DFT results

Fe₄Rh₅In in #123 by r2SCAN => ΔH_f -0.29 eV per atom
Ca₃ScIn₄ in #123 by r2SCAN => resistivity × MFP, worst axis 20.5 ×10⁻¹⁶ Ω m²